Calculated properties

compound, symmetry, system, method, result
CaYPd, Pnma, "wavelength: 633, thickness: 10", GGA-PBE, C* 13; solar absorptance αs (flat surface) 45 %; visible light transmittance of a film 10 nm thick 42 %; bandwidth of hyperbolic dispersion 0.00 eV; polarization-dependent reflectance difference (633 nm) 17 points
PtGaAl, F-43m, "wavelength: 800, thickness: 10", GGA-PBE, C* 45; solar absorptance αs (flat surface) 24 %; visible light transmittance of a 10 nm thick film 59 %; bandwidth of hyperbolic dispersion 0.00 eV